Simulation summary

With HSE06, we obtain for InGaAsP (Cc) an energy of mixing from InGaP2 and InGaAs2 in the I-42d structure of 3.462 meV/atom.
Calculations on ordered In0.5Ga0.5As0.75P0.25 (No. 5) with PBEsol yield an energy of mixing from InGaP2 and InGaAs2 in the I-42d structure of 2.992 meV/atom.